Calculated properties

With PET-OMat-S (machine-learned potential), we obtain for CoPt2Cu (space group R3m) a ΔHf of -0.01 eV/atom.
With HSE, we obtain for a Sn atom occupying a Ti lattice site (SnTi) (next to 6 N) in trigonal MoTiCN (space group P3̄m1, trigonal) (1/8 substitution) a density of states within about 0.4 eV of the Fermi energy of 0.298 states/eV per atom.
Calculations on a Li atom occupying a Zn lattice site (LiZn) (5-fold site) in tetragonal SnZn₃Pt₄Ca₂ (space group P4̄m2, tetragonal) (1/12 substitution) with GGA-PBEsol yield a density of states within about 0.4 eV of the Fermi energy of 0.371 states/eV per atom.
Calculations on trigonal InPd₃Hf₂(101̄0) (space group P3̄m1, trigonal) (film thickness 8.0 Å) with r²SCAN yield a vacuum work function of 4.13 eV.